Computed values

DFT-PBEsol run on PbGeAs2 (Fdd2, orthorhombic) (remark: doubtful) finished: atomic volume = 24.3 Å³ per atom
LMBJ run on AgIn2F7 (R-3m, rhombohedral), -1.5% [0001] uniaxial strain finished: calculated minimum vertical band gap = 3.128 eV
HSE06+D3(BJ) run on C18H16S2 (P21/c, monoclinic), under an applied pressure of 3 GPa (remark: doubtful: the cell isn't fully relaxed) finished: calculated energy gap = 3.22 eV
MACE-MPA-0 (machine-learned potential) run on Ni5Mn3 (I4/mmm) finished: bulk modulus B = 159 GPa
DFT-PBEsol run on Ag2Cr2SnS6 (C2/m), C2/m order with 67% unlike pairs finished: atomic volume = 21.6 Å³ per atom
PET-MAD-S 1.6 (machine-learned potential) run on TaW2Al6 (C222, orthorhombic) (remark: without LO-TO splitting) finished: highest-frequency Γ mode without LO–TO splitting = 392 1/cm
DFT-r2SCAN run on Pr2Fe2O3Se2 (I4/mmm, tetragonal), (001) in-plane biaxial strain of -3% finished: average DOS within approximately ±0.2 eV of the Fermi level = 0.440 states/eV per atom, spin polarization near the Fermi level = -3.49 %, maximum local spin moment = 3.499 μ_B, total energy per atom referenced to zero strain = 20.67 meV atom⁻¹, half-trace of the in-plane stress tensor (compression negative) = -6.782 GPa
r2SCAN+SOC run on Sb (Im-3m, cubic) finished: average DOS within approximately ±0.2 eV of the Fermi level = 0.596 states/eV per atom, ⟨vF⟩ = 14.50 10⁵ m/s
vdW-DF-cx run on Ag2TaPO6 (C2/m, monoclinic) (remark: doubtful: it includes the strain energy of another functional's geometry) finished: enthalpy of formation = -1.90 eV/atom
DFT-r2SCAN run on Sr6SnSiO2 (P4/mmm, tetragonal) (remark: doubtful: the gap is so narrow that the bands may be crossed or inverted) finished: calculated minimum vertical band gap = 0.047 eV
PBEsol+SOC run on Fe5Pt4Co (P4/mmm) finished: average DOS within approximately ±0.2 eV of the Fermi level = 0.786 states/eV per atom, maximum local spin moment = 2.967 μ_B, maximum on-site orbital magnetic moment (absolute value) = 0.077 μ_B
r2SCAN+rVV10 run on SnS3 (P21/m, monoclinic), under an applied pressure of 1.5 GPa finished: atomic volume = 22.8 Å³ per atom
DFT-HSE06 run on elpasolite Rb2KYF6 (Fm-3m, cubic) finished: calculated energy gap = 8.15 eV
AM05 run on Ca4RhIn3 (Pmm2, orthorhombic) finished: average DOS within approximately ±0.2 eV of the Fermi level = 0.529 states/eV per atom
MACE-MPA-0 (machine-learned potential) run on CuTlTe2 (I-42d), +3.38% shear strain between [100] and [001] finished: total energy per atom referenced to zero strain = 1.796 meV atom⁻¹, shear stress σs = 0.526 GPa
GW (G₀W₀@PBEsol) run on GeSi6C7 (Imm2, orthorhombic) finished: calculated energy gap = 2.03 eV
TASK run on ordered Ir2Si0.5Ge0.5 (Pmn21, orthorhombic) finished: average DOS within approximately ±0.4 eV of the Fermi level = 0.461 states/eV per atom
rVV10 run on C6H4F4Br2As2 (P-1, triclinic) finished: atomic volume = 15.7 Å³ per atom
BEEF-vdW run on RbBe4As3 (P4/mmm) (remark: without LO-TO splitting) finished: highest-frequency Γ mode without LO–TO splitting = 545 1/cm
r2SCAN+D3(BJ) run on CaYLi2Sn2 (P-3m1, trigonal) finished: enthalpy of formation = -0.73 eV/atom
LAK run on Ta4VB6 (Cmmm, orthorhombic) (remark: doubtful: it includes the strain energy of another functional's geometry) finished: enthalpy of formation = -0.79 eV/atom
DFT-PBEsol run on CoRuNi2Si4 (P4mm, tetragonal) finished: atomic volume = 11.7 Å³ per atom
PET-OMAD-S (machine-learned potential) run on Cu3VS4 (I-42m, tetragonal) finished: softest optical mode frequency at q = 0 (negative if unstable) = 67.51 1/cm
DFT-HSE06 run on Ga3AlN2As2 (Pm, monoclinic), (001) in-plane biaxial strain of +2% finished: calculated energy gap = 0.00 eV